DFT results

Compound & Space group & Method & Calculated smallest direct gap [eV] \\
\hline
InGa3Te4 & P3m1 & PBE0 & 1.561 \\